1. Na4Al3Ge3O12I sodalite: r2SCAN electron density of states mass 0.45 m_e, effective density of conduction states at 300 K 7.5e+18 per cm³, distance to the next conduction band 1.61 eV, hole density of states mass 41 m_e, effective density of valence states at 300 K 6.6e+21 per cm³, distance to the next valence band 0.00 eV
2. Ni15Al4Sn (P4/mmm, #123), 119Sn Mössbauer spectrum: r2SCAN isomer shift against CaSnO3 or SnO2 (Sn) 1.43 mm/s, quadrupole splitting (Sn) -0.23 mm/s, field gradient Vzz (Sn) 2.74 ×10²¹ V/m², field gradient's asymmetry (Sn) 0.00
3. Li2Co(SO4)2 (P21/c): HSE06 calculated band gap 5.0 eV
4. TlInI2 (Amm2): r²SCAN+rVV10 distance to the next valence band 0.88 eV
5. Cu2TeCl6 (R-3, #148): r²SCAN+rVV10 band centre from the valence band top (filled shells, Cl 3p) -3.72 eV
6. NaCu2ZrCl8 (P-1, #2): r²SCAN+U+rVV10 energy above hull 35 meV/atom, density 3.05 g/cm³
7. CeAg2Se3 (P21/m, #11): r²SCAN+rVV10 band centre from the valence band top (filled shells, Se 4p) -2.59 eV
8. Ca2LuTaO6 (P21/c, #14): HSE06 calculated band gap 5.7 eV
9. SrHfCl6 (R-3, #148): r²SCAN+rVV10 energy above hull 12 meV/atom, cohesive energy 4.51 eV/atom, density 3.59 g/cm³, formation energy with spin-orbit coupling -2.442 eV/atom
10. C6H18N16O6 (P-1, #2): r²SCAN+rVV10 hole mass (at 18° from a) 3.1 m_e, hole mass (at 10° from [1−10]) 8.1 m_e
11. Mg2MnRh5B2 (P4/mbm, #127): r2SCAN shear modulus 88.2 GPa, Young's modulus 228 GPa, Poisson ratio 0.29, density 8.28 g/cm³, hydrostatic bulk modulus 180 GPa, universal anisotropy index 0.21
12. ordered Mg0.5Zn0.5Cu2 (F-43m, #216): r2SCAN states at the Fermi level 0.37 per eV per atom